Calculated properties

Task: estimate the r2SCAN result for Pb4ZnSe3Te2 (R-3m).
Answer: directionally averaged hole effective mass (harmonic mean) 0.166 m_0

Q: What does LAK give for Li2O (Pnma) (remark: doubtful)?
A: The directionally averaged hole effective mass (harmonic mean) is 1.619 m_0.

Task: estimate the PBEsol+DMFT result for CoTi2O4 (Fd-3m).
Answer: highest long-lived on-site d-electron moment in the paramagnetic (PM) phase 2.859 Bohr magnetons and maximum equal-time d-shell moment 2.890 Bohr magnetons

Task: estimate the HSE06+D3 result for C16H12Se2 (P21/c).
Answer: density 1.765 g/cm^3, ⟨dNN⟩ 1.199 Å, lattice constant a 13.92 Å, b-axis length 7.033 Å, c lattice constant 17.97 Å and ∠(a, c) of the conventional cell 129.2 °

Task: estimate the HSE06 result for Zr2HgAl (P4/mmm).
Answer: density of states within about 0.2 eV of the Fermi energy 0.482 states/eV per atom and average Fermi velocity 6.220 10⁵ m/s

Q: What does rev-vdW-DF2 give for rhombohedral S?
A: The directionally averaged hole effective mass (harmonic mean) is 2.113 m_0.

Q: What does PBEsol+DMFT give for Ti4CoNi3 (Cm)?
A: The highest long-lived on-site d-electron moment in the paramagnetic (PM) phase is 0.119 Bohr magnetons, the maximum equal-time d-shell moment is 1.629 Bohr magnetons and the effective mass enhancement is 1.221.

Task: estimate the evGW@r2SCAN result for SrLi2Se2 (I4_1/amd).
Answer: calculated VBM–CBM gap 4.39 eV